DFT results

When the ligand transfer F* + GaCl3 → Cl* + GaFCl2, which hands Cl to a top In atom (originally bonded to 3 O and 3 F) on fluorinated (111)-oriented slab of bixbyite In2O3 with 3.4 × 10¹⁴ fluorine atoms per cm² (1.78 nm² cell) is calculated with rev-vdW-DF2//r²SCAN+rVV10 (remark: not checked against measurements), the energy of the most stable bound state found, relative to the separated reactants is -1.98 eV and the reaction energy from the most strongly bound state found to the separated products is 1.95 eV.
When the ligand transfer F* + BCl3 → Cl* + BFCl2, which hands Cl to a top Cd atom (originally bonded to 7 F) on (111) CdF2 surface (1.50 nm² cell) is calculated with rev-vdW-DF2//r²SCAN+rVV10 (remark: not checked against measurements), the energy of the most stable bound state found, relative to the separated reactants is -2.58 eV and the reaction energy from the most strongly bound state found to the separated products is 1.29 eV.
When the ligand transfer F* + BCl3 → Cl* + BFCl2, which hands Cl to a top Al atom (originally bonded to 3 N and 3 F) on AlN(0001) with F:Al(top) = 3:4 (1.33 nm² cell) is calculated with ωB97M-V//r²SCAN+rVV10 (remark: not checked against measurements; the polar slab has an unscreened field), the energy of the most stable bound state found, relative to the separated reactants is -2.73 eV and the reaction energy from the most strongly bound state found to the separated products is 2.14 eV.
We ran ωB97M-V//r²SCAN+rVV10 on the ligand transfer F* + SOCl2 → Cl* + SOFCl, which hands Cl to a top Ga atom (originally bonded to 5 F) on GaF3(01-12) at its fivefold site (2.01 nm² cell) (remark: not checked against measurements) and found that its energy of the most stable bound state found, relative to the separated reactants is -1.78 eV.
We ran HSE06-D3(BJ)//r²SCAN+rVV10 on the ligand transfer F* + SiCl(CH3)3 → Cl* + SiF(CH3)3, which hands Cl to a top Zr atom (originally bonded to 6 F) on β-ZrF4(100) (1.54 nm² cell) (remark: not checked against measurements) and found that its energy of the most stable bound state found, relative to the separated reactants is -1.30 eV and its reaction energy from the most strongly bound state found to the separated products is 1.18 eV.
We ran rev-vdW-DF2//r²SCAN+rVV10 on the ligand transfer F* + Al(C2H5)3 → C2H5* + AlF(C2H5)2, which hands C2H5 to a top Zn atom (originally bonded to 4 F and 1 O) on fluorinated w-ZnO(10-10) (11.9 F/nm²) (1.34 nm² cell) (remark: not checked against measurements; the surface is metastable, as it has a lower form) and found that its energy of the most stable bound state found, relative to the separated reactants is -2.21 eV and its reaction energy from the most strongly bound state found to the separated products is 1.49 eV.
When the ligand transfer F* + BCl3 → Cl* + BFCl2, which hands Cl to a top Al atom (originally bonded to 2 O and 2 F) on fluorinated α-Al2O3 (0001) surface with an F coverage of 10.2 nm⁻² (1.37 nm² cell) is calculated with rev-vdW-DF2//r²SCAN+rVV10 (remark: not checked against measurements; the starting site has a lower form), the energy of the most stable bound state found, relative to the separated reactants is -0.69 eV and the reaction energy from the most strongly bound state found to the separated products is 0.34 eV.
We ran HSE06-D3(BJ)//r²SCAN+rVV10 on the ligand transfer F* + NbCl5 → Cl* + NbFCl4, which hands Cl to a top Ga atom (originally bonded to 3 F and 2 O) on fluorinated β-Ga2O3(010) with 11.6 F/nm² (1.37 nm² cell) (remark: not checked against measurements; the surface is metastable, as it has a lower form) and found that its energy of the most stable bound state found, relative to the separated reactants is -2.62 eV.